## alpha-quartz SiO2 (P3221), Zr on Si's site next to interstitial H, charge 0, spin 1/2, about C1 symmetry, nucleus: O with 2 Si at 1.61 to 1.62 Å, 3.47 Å from the atom with the most spin
r2SCAN on HSE06 geometries results
remark: this charge is never the stable one
e²qQ/h for ¹⁷O: -5.21 MHz
atomic spin population (Voronoi partitioning): 0.046 electrons

## ferroelectric orthorhombic HfO$_{2}$, $\mathrm{N_{O}}$, charge 0, spin 1/2, on the O site with 3 Hf at a mean 2.10 Å, about C1 symmetry, nucleus: O with 3 Hf at 2.04 to 2.16 Å, 2.67 Å from the atom with the most spin
r2SCAN on HSE06 geometries results
remark: the electron may be partly the host's own
e²qQ/h for ¹⁷O: 1.71 MHz
atomic spin population (Voronoi partitioning): 0.047 electrons